Simulation summary

Crystal; Symmetry; System; Functional; Result
intermetallic ErCoAg; Imma; -; PBEsol; "density 10.69 g/cc; mean distance to the closest neighbouring atom 2.735 Å; unit-cell parameter a 5.140 Å; lattice parameter b 5.430 Å; lattice constant c 7.440 Å; avg. NN distance at the Ag site (6 neighbors) 2.663 Å"
intermetallic Pd3Sn; Pmmn; on the lattice of Cu3Sn; r2SCAN; lowest zone-center optical phonon frequency (negative if imaginary) 94.99 1/cm